Computed values

## BaRh2GeAs in I4mm
DFT-r2SCAN results
enthalpy of formation: -0.89 eV/atom

## monoclinic TlAuI3 in C2/m
r²SCAN+rVV10 results
mass per unit volume: 6.90 g/cc
energy of cohesion: 2.43 eV/atom